When the reaction AlMe3 → C3H8Al* + H* (by C-H scission; AlMe3 = trimethylaluminium) at a full inhibitor layer of acetic acid (bound by AcOH → C2H3O2* + ½ H2; 7.4 per nm²) on clean W(110) (1.48 nm² cell) is calculated with r2SCAN+rVV10 (remark: the inhibitors move aside, over an unknown barrier), the reacting C-H distance at the transition state is 1.74 Å, the reacting H-W distance at the transition state is 1.82 Å and the reacting C-W distance at the transition state is 2.25 Å.